Simulation summary

Ti3TaIn2 [P4/mmm], at 10 GPa
functional: LDA (VWN)
N(E) within ~0.2 eV of EF: 0.682 states/eV per atom

YAgAu2 [I4/mmm]
functional: rev-vdW-DF2
N(E) within ~0.2 eV of EF: 0.492 states/eV per atom
⟨vF⟩: 7.340 10⁵ m/s

Nb2Ta2CN [P3m1, no. 156], under biaxial strain of -2% in the (0001) plane
functional: HSE06
N(E) within ~0.2 eV of EF: 0.327 states/eV per atom
E(ε) − E(0): 18.67 meV per atom
average of the two in-plane principal stresses (tension taken as positive): -11.43 GPa

AuAgIn2 [Pm]
functional: HSEsol
N(E) within ~0.2 eV of EF: 0.267 states/eV per atom
⟨vF⟩: 11.36 10⁵ m/s